First-principles data

Crystal, Case, Theory, Remark, Thermochemical threshold energy at 0 K [eV]
the gas-phase ion-pair formation e⁻ + InFBr2 → InBr2⁺ + F⁻ + e⁻, -, PBE0-D3(BJ)//ωB97X-D3(BJ), not checked against measurements, 8.89
the gas-phase dissociative ionization e⁻ + WCl3Br → WCl2Br⁺ + Cl + 2 e⁻, -, B2GP-PLYP-D3(BJ)//ωB97X-D3(BJ), not checked against measurements; a ground state's spin is unsure, 11.96
gas-phase ion-pair formation e⁻ + SiCl2(OiPr) → SiCl2⁻ + OiPr⁺ (rearranged) + e⁻, -, B2GP-PLYP-D3(BJ)//ωB97X-D3(BJ), not checked against measurements, 7.64
gas-phase dissociative electron attachment e⁻ + InMe(OSiMe3) → In(OSiMe3)⁻ + CH3, -, B2GP-PLYP-D3(BJ)//ωB97X-D3(BJ), not checked against measurements, 0.24
gas-phase dissociative electron attachment e⁻ + InMeEt → InEt + CH3⁻, -, ωB97M-V//ωB97X-D3(BJ), not checked against measurements, 1.12
gas-phase dissociative electron attachment e⁻ + RhMe(CO)2 → RhMe(CO)⁻ + CO, -, CCSD(T)//ωB97X-D3(BJ), not checked against measurements, -0.01
gas-phase reaction e + CH2FCN → CHFCN + H⁺ + 2e, parent molecule: fluoroacetonitrile, ωB97M-V//ωB97X-D3(BJ), -, 17.33
gas-phase ion-pair formation e⁻ + SeH(tBu) → Se(tBu)⁺ + H⁻ + e⁻, -, B2GP-PLYP-D3(BJ)//ωB97X-D3(BJ), not checked against measurements, 10.99
gas-phase dissociative electron attachment e⁻ + BMeBr2 → BMeBr + Br⁻, -, B2GP-PLYP-D3(BJ)//ωB97X-D3(BJ), not checked against measurements, 1.10
gas-phase dissociative electron attachment e⁻ + SiH3(NHtBu) → SiH3 + NHtBu⁻, -, CCSD(T)//ωB97X-D3(BJ), not checked against measurements, 3.30
dissociative electron attachment to gas-phase HNSi yielding SiN⁻ + H, parent molecule: iminosilylene, B2GP-PLYP-D3(BJ)//ωB97X-D3(BJ), not checked against measurements, 2.39
dissociative electron attachment to gas-phase CF2I yielding CF2⁻ + I, -, PBE0-D3(BJ)//ωB97X-D3(BJ), not checked against measurements, 0.78
"dissociative electron ionisation of an isolated ZnI molecule into Zn⁺, neutral I and 2 outgoing electrons", -, r2SCAN-D4//ωB97X-D3(BJ), not checked against measurements, 10.72
the gas-phase dissociative ionization e⁻ + Hacnac → CH3NHC(CH3)CHCO⁺ + CH3 + 2 e⁻, parent molecule: 4-methylamino-3-penten-2-one, PBE0-D3(BJ)//ωB97X-D3(BJ), -, 9.13
dissociative electron attachment to gas-phase MoF4 yielding MoF3⁻ + F, -, r2SCAN-D4//ωB97X-D3(BJ), not checked against measurements; a ground state's spin is unsure, 3.53
gas-phase ion-pair formation e⁻ + SiCl2(NEtMe) → SiCl(NEtMe)⁺ + Cl⁻ + e⁻, -, PBE0-D3(BJ)//ωB97X-D3(BJ), not checked against measurements, 7.56